Computed values

1. monoclinic WMoS3Te (Pm), 2D sheet, 2 monolayers: HSE06+D3 mean nearest-neighbour distance 2.434 Å, thickness between the outermost atoms 10.19 Å, mean interlayer spacing ⟨d⟩ 6.952 Å